Simulation summary

free pair of neutral neon and potassium atoms, lowest electronic state found, relative to the separate atoms by scalar-relativistic Hartree-Fock (remark: not checked against measurements) → E_int at R = 0.9 Å 71.54 eV, E_int at R = 1 Å 50.49 eV, E_int at R = 1.1 Å 36.73 eV, E_int at R = 1.2 Å 26.66 eV, E_int at R = 1.3 Å 18.95 eV, E_int at R = 1.4 Å 13.17 eV
SiH2(NEt2)2 adsorbed on bare anatase TiO2(101), coverage 0.52 per nm², intact by r2SCAN+rVV10 (remark: partly dissociated, with a bond stretched by over 18%; at best metastable, as a reacted form is lower in r2SCAN+rVV10) → shortest bond from adsorbate N to surface Ti 2.18 Å, shortest bond from adsorbate Si to surface O 1.67 Å, largest change in Si-N bond length on adsorption 0.384 Å, largest change in C-N bond length on adsorption 0.041 Å, largest change in Si-H bond length on adsorption -0.018 Å
hydroxylated monoclinic HfO2(-111), with 2.3 terminal OH and 2.3 bridging OH per nm², C atom (bonded to 2 F and 2 C; one of 4 alike) of intact adsorbed octafluorocyclobutane, coverage 0.76 per nm² by r2SCAN+rVV10 → shortest C–F bond length 1.33 Å, longest C-F bond distance 1.34 Å, internuclear distance of the carbon-carbon bond 1.57 Å, height above the topmost non-hydrogen atom of the adsorbate-free surface 3.2 Å
gas-phase dissociative ionization e⁻ + IrCp(CO)(PMe3) → IrCp(CO) + PMe3⁺ + 2 e⁻ by r2SCAN-D4//ωB97X-D3(BJ) (remark: not checked against measurements; a ground state's spin is unsure) → 0 K thermochemical threshold energy 10.62 eV